We ran r2SCAN+rVV10 on 4-layer WS₂ with AbA CaC AcA CaC stacking (sites labeled bottom to top, uppercase for anions and lowercase for cations) (remark: not checked against measurements) and found that its valence band maximum relative to the vacuum above (at Γ) is -5.350 eV, its share of the valence band maximum on layer 1 from the bottom is 14 %, its share of the valence band maximum on layer 2 from the bottom is 42 %, its share of the valence band maximum on layer 3 from the bottom is 35 %, its share of the valence band maximum on layer 4 from the bottom is 8 % and its conduction band minimum relative to the vacuum above (at 0.53 of the way from Γ to K) is -4.066 eV.
When 4-layer WSe₂ with AbA CaC AcA CaC stacking (sites labeled bottom to top, uppercase for anions and lowercase for cations) is calculated with HSE06 on r2SCAN+rVV10 geometries (remark: not checked against measurements), the valence band maximum relative to the vacuum above (at Γ) is -5.255 eV, the share of the valence band maximum on layer 1 from the bottom is 13 %, the share of the valence band maximum on layer 2 from the bottom is 41 %, the share of the valence band maximum on layer 3 from the bottom is 37 %, the share of the valence band maximum on layer 4 from the bottom is 9 % and the conduction band minimum relative to the vacuum above (at 0.53 of the way from Γ to K) is -3.601 eV.